DFT results

* rhombohedral C18H48Ge4Si [R3]: r2SCAN+rVV10 electron density of states mass 0.92 m_e, effective density of conduction states at 300 K 2.2e+19 per cm³, distance to the next conduction band 0.53 eV, hole mass 14 m_e, hole density of states mass 9.0 m_e, effective density of valence states at 300 K 6.8e+20 per cm³
* C2H18N18 [P-1]: r2SCAN+rVV10 electron density of states mass 8.9 m_e, effective density of conduction states at 300 K 6.7e+20 per cm³, distance to the next conduction band 2.51 eV, hole mass 13 m_e, hole density of states mass 13 m_e, effective density of valence states at 300 K 1.1e+21 per cm³
* orthorhombic CaGd2O4 [Cmcm]: r2SCAN electron density of states mass 0.99 m_e, effective density of conduction states at 300 K 2.5e+19 per cm³, distance to the next conduction band of its spin 0.14 eV, hole mass 2.2 m_e, hole density of states mass 6.7 m_e, effective density of valence states at 300 K 4.4e+20 per cm³
* monoclinic BiI3O9 [P21/c]: r2SCAN electron density of states mass 0.84 m_e, effective density of conduction states at 300 K 1.9e+19 per cm³, distance to the next conduction band 0.02 eV, hole mass 3.4 m_e, hole density of states mass 4.5 m_e, effective density of valence states at 300 K 2.4e+20 per cm³
* orthorhombic CaMnOSe [Cmc21]: r2SCAN electron density of states mass 0.63 m_e, effective density of conduction states at 300 K 1.3e+19 per cm³, distance to the next conduction band of its spin 0.01 eV, hole mass 2.8 m_e, hole density of states mass 6.3 m_e, effective density of valence states at 300 K 4e+20 per cm³
* tetragonal Cu2S4SnZn [P-42m]: r2SCAN electron density of states mass 0.31 m_e, effective density of conduction states at 300 K 4.3e+18 per cm³, distance to the next conduction band 1.79 eV, hole mass 0.76 m_e, hole density of states mass 1.6 m_e, effective density of valence states at 300 K 4.9e+19 per cm³
* triclinic HgNiPaSe3 [P-1]: r2SCAN+rVV10 electron density of states mass 4.1 m_e, effective density of conduction states at 300 K 2.1e+20 per cm³, distance to the next conduction band of its spin 0.04 eV, hole mass 2.5 m_e, hole density of states mass 4.9 m_e, effective density of valence states at 300 K 2.8e+20 per cm³
* triclinic C12H14ClN5O2S [P-1]: r2SCAN+rVV10 electron density of states mass 3.2 m_e, effective density of conduction states at 300 K 1.5e+20 per cm³, distance to the next conduction band 0.02 eV, hole mass 9.4 m_e, hole density of states mass 9.2 m_e, effective density of valence states at 300 K 7e+20 per cm³